Crystal & Case & Theory & Remark & Result \\
\hline
H substituting for one Al atom in the top layer of Al/Ir-terminated IrAl(110) & H sits at the side of the vacancy, whose formation is included & BEEF-vdW on rescaled rev-vdW-DF2 geometries & the same calculation in rev-vdW-DF2 missed its lab check on pure metals & substitution energy (H taken from gaseous ½ H2, Al returned to solid Al) 2.70 eV; segregation energy (from the like site 4.4 Å deep, negative if this site is favored) -0.21 eV \\
Si(100)(2×1) with two F atoms per dimer (one on each Si) & etch step (*Si)2(*SiF)SiF + HF(g) → (*Si)(*SiF)SiF2 + *SiH (HF breaking the Si-Si back bond; biaxially strained by +2%), 1.23 nm² cell & rev-vdW-DF2//r2SCAN+rVV10 & not checked against measurements & adsorption energy before reaction (negative if bound) -0.37 eV; reaction energy (from the separated reactants to the product) -0.74 eV \\
reaction WBr5* + H* → WBr4* + HBr* on Si-terminated tetragonal WSi2(112) & - & rev-vdW-DF2 & this method missed its lab check & activation barrier from the separately adsorbed reactants 1.86 eV \\
N2O/Rh(111) & - & rev-vdW-DF2 & this method missed its lab check & adsorption energy (negative if bound) -0.60 eV; formation energy (against NH3(g), H2O(g) and H2(g)) 3.79 eV \\